DFT results

transition-state theory on HSE06-D3(BJ)//r2SCAN+rVV10 gives the reaction O-[C3H9Si]* + Ru(EtCp)2 → O-Ru(EtCp)* + [C3H9Si]EtCp (Ru(EtCp)2 = bis(ethylcyclopentadienyl)ruthenium) at a full inhibitor layer of hexamethyldisilazane (bound by SiMe3(NHSiMe3) + H* → SiC3H9* + SiC3H11N; 0.7 per nm²) on amorphous SiO2 with a methylated surface, used as a model of SiOCH, having 2.8 Si-CH3 and 1.4 OH per square nanometer (1.45 nm² slab cell, gas phase at 10 Pa) (remark: not checked against measurements; from a constrained structure, not a true saddle; one patch of a glass that a learned potential made; the slab may have a lower form; with estimated vibrations) a lg(k/s⁻¹) for the reaction starting from the adsorbed state, 250 °C of -31.1.